Simulation summary

PBEsol+D3 run on monoclinic AuPO2 (space group #6) finished: reciprocal of the direction-averaged inverse hole effective mass = 0.325 mₑ
HSE06+D3 run on 1T-tin disulfide, +1.2% shear strain between [1-100] and [11-20] (remark: doubtful) finished: reciprocal of the direction-averaged inverse hole effective mass = 0.547 mₑ
WC run on cubic cesium lithium indium chloride (Cs2LiInCl6) (space group #225) (remark: doubtful) finished: reciprocal of the direction-averaged inverse hole effective mass = 1.427 mₑ
LDA run on CH4N2Se (space group P-421m), +3% biaxial strain in the (001) plane (remark: doubtful) finished: reciprocal of the direction-averaged inverse hole effective mass = 2.353 mₑ
r2SCAN run on tetragonal Sr2SeTe (space group #129) finished: reciprocal of the direction-averaged inverse hole effective mass = 0.692 mₑ
r2SCAN run on monoclinic C8H2I4O4 (space group #12), at 4.5 GPa finished: reciprocal of the direction-averaged inverse hole effective mass = 0.679 mₑ
AM05 run on ZrTiPd2Si2 (space group R3m), +2.4% biaxial strain in the (11-20) plane finished: reciprocal of the direction-averaged inverse hole effective mass = 0.715 mₑ
GLLB-SC run on zinc-blende gallium nitride, +0.8% uniaxial strain along [110] finished: reciprocal of the direction-averaged inverse hole effective mass = 0.425 mₑ; vs measured: unstrained GaN (hexagonal, P63mc): hole mass = 0.6 m_e (298 K)
rev-vdW-DF2 run on orthorhombic lead(II) oxide (space group #64), on the lattice of SnO finished: reciprocal of the direction-averaged inverse hole effective mass = 1.490 mₑ
PBEsol run on rhombohedral Ag3NbSe3Te (space group #160) finished: reciprocal of the direction-averaged inverse hole effective mass = 0.531 mₑ, isotropic shear modulus μ (Hill approximation) = 12.47 GPa, aggregate Young's modulus Y (VRH) = 32.17 GPa, elastic stiffness c11 = 44.10 GPa, elastic stiffness c12 = 17.02 GPa
r2SCAN run on orthorhombic barium calcium tin oxide (BaCaSnO4) (space group #36) (remark: doubtful) finished: reciprocal of the direction-averaged inverse hole effective mass = 1.843 mₑ
r²SCAN+D3(BJ) run on orthorhombic bromine (space group #57) finished: reciprocal of the direction-averaged inverse hole effective mass = 2.114 mₑ
GLLB-SC run on C18H12N2S2 (space group C2) (remark: doubtful) finished: reciprocal of the direction-averaged inverse hole effective mass = 2.737 mₑ
r²SCAN+rVV10 run on rhombohedral Sn3S5Se (space group #146) finished: reciprocal of the direction-averaged inverse hole effective mass = 1.031 mₑ
PBEsol run on Hf3ZrO8 (space group P-4m2) (remark: doubtful) finished: reciprocal of the direction-averaged inverse hole effective mass = 1.258 mₑ
r²SCAN+D3(BJ) run on tetragonal Li2Bi2O2SSe (space group #99) (remark: doubtful) finished: reciprocal of the direction-averaged inverse hole effective mass = 0.805 mₑ